First-principles data

Σ17 (530)[001] symmetric tilt grain boundary in bcc W by r2SCAN + Landauer transport (remark: this method missed its lab check; may not be converged) => resistance–area product (RA) 1.54 fΩ m², mean electron reflection probability 56.5 %, conductance per area from the Landauer formula 0.3659 ×10¹⁵ S/m²
gas-phase reaction CH2ICHO → CH2CHO + I by r2SCAN+rVV10//PBE0-D3(BJ) => enthalpy change for the reaction at 298 K 179.9 kJ mol⁻¹
a free-standing (110) film of 12 cation layers cut from rock salt (Fm-3m) GaN, bare by r2SCAN+rVV10 (remark: not checked against measurements; it may have no barrier to the lower form; only metastable) => bond length averaged over cation layer 1 as counted from each of the two surfaces 1.845 angstrom, bond length averaged over cation layer 2 as counted from each of the two surfaces 1.931 angstrom, bond length averaged over cation layer 3 as counted from each of the two surfaces 2.008 angstrom, bond length averaged over cation layer 4 as counted from each of the two surfaces 2.069 angstrom, bond length averaged over cation layer 5 as counted from each of the two surfaces 2.107 angstrom, bond length averaged over cation layer 6 as counted from each of the two surfaces 2.105 angstrom
a-SiO2 slab with 4.1 surface OH per nm², inhibitor layer of butyl(dimethylamino)dimethylsilane (bound by SiMe2(nBu)(NMe2) + H* → SiC6H15* + C2H7N), 1.45 nm² cell by rev-vdW-DF2//r2SCAN+rVV10 (remark: r2SCAN+rVV10 missed its lab check on layers' densities and losses; one patch of a glass that a learned potential made; the slab has a lower form) => stepwise reaction energy per added molecule for a coverage increase from 0 to 0.7 molecules/nm² -1.19 eV, stepwise reaction energy per added molecule for a coverage increase from 0.7 to 1.4 molecules/nm² -1.04 eV, stepwise reaction energy per added molecule for a coverage increase from 1.4 to 2.1 molecules/nm² -1.12 eV, stepwise reaction energy per added molecule for a coverage increase from 2.1 to 2.8 molecules/nm² -0.56 eV
InGaZnO4 (amorphous, low density, 5.53 g/cm³), O atom (bonded to 2 Ga and 1 Zn at 1.87 to 2.03 Å), defect-free, quenched sample 3 by r2SCAN (remark: such values missed their lab check; a learned potential made the glass) => ¹⁷O quadrupolar coupling constant C_Q 4.38 MHz, EFG asymmetry parameter η 0.24
H_O in a-InGaO (In:Ga = 1:2), charge 0, with H bonded to Ga at 1.58 Å, Ga at 2.13 Å, and 2.58 Å from the nearest O by r2SCAN (remark: a learned potential made the glass) => Q_B(H) -0.40 e
monoclinic hafnia (space group P2_1/c), Ru_i defect, charge +3, spin 1/2, about Ci symmetry, nucleus: Hf with 7 O at 2.03 to 2.22 Å, 3.83 Å from the atom with the most spin, mean of 2 alike by PBEsol on HSE06 geometries (remark: hardly checked against measurements for such a metal; the isotropic part lacks core polarization) => isotropic component of the ¹⁷⁷Hf hyperfine tensor 8.75 MHz, dipolar ¹⁷⁷Hf hyperfine coupling constant T (A∥ = a_iso + 2T) 1.19 MHz
silicon dangling-bond defect with one germanium, one oxygen and one silicon neighbor close to the interface of SiO2 on Si0.5Ge0.5(001) strained to the silicon lattice constant, 0.7 Å into the Si0.5Ge0.5 from interface 2, total charge +1, reaction: Si-H → bare Si + H in a nearby bond by HISS (remark: one path at one site in one model; the products have a lower arrangement; the same calculation in HSE06 missed its lab check) => E_TS − E_FS 0.32 eV